mBEEF run on Ti2MoCo6Al3 [P4/mmm, No. 123] finished: DOS within ~0.4 eV of E_F = 0.446 states/eV per atom, spin polarisation in the vicinity of the Fermi level = 27.42 %, maximum local spin moment = 1.331 μ_B
MGGAC run on La8Au2Ag [C2/m, No. 12] finished: DOS within ~0.4 eV of E_F = 1.029 states/eV per atom
DFT (LDA) run on YMnC2 [Cmcm, No. 63], ↑↑↓↓ finished: DOS within ~0.4 eV of E_F = 0.643 states/eV per atom, maximum local spin moment = 0.855 μ_B
MVS run on W2Se [C2/m, No. 12] finished: DOS within ~0.4 eV of E_F = 0.488 states/eV per atom
DFT (LDA) run on HfTaSe4 [P-3m1, No. 164] finished: DOS within ~0.4 eV of E_F = 0.366 states/eV per atom
rVV10 run on NpSi2 [C2/c, No. 15] finished: DOS within ~0.4 eV of E_F = 1.453 states/eV per atom, maximum local spin moment = 3.303 μ_B
BEEF-vdW run on HfTi2Fe3Co3Ga3 [Imm2, No. 44] finished: DOS within ~0.4 eV of E_F = 0.387 states/eV per atom
DFT-r2SCAN run on SrCuMnGe2 [F222], F222 order (remark: not the ground state) finished: DOS within ~0.4 eV of E_F = 0.308 states/eV per atom, spin polarisation in the vicinity of the Fermi level = 12.05 %, maximum local spin moment = 3.967 μ_B